Calculations on molybdenum substituting for zirconium in zircon (ZrSiO4) with HSE yield an emission bandwidth at 300 K for electron capture by a center of charge +1 of 0.83 eV.